Y3Ni2AuIn3 (P31m), Sc_Y, 1 out of 9 by r²SCAN -> cell length a 7.547 Å, c lattice constant 3.805 Å, average nearest-neighbor distance at the 11-coordinate dopant site 3.067 Å, relative variation of the volume per atom -1.278 %
AuZn5 (P-62m) by r²SCAN -> cell length a 4.790 Å, c lattice constant 4.380 Å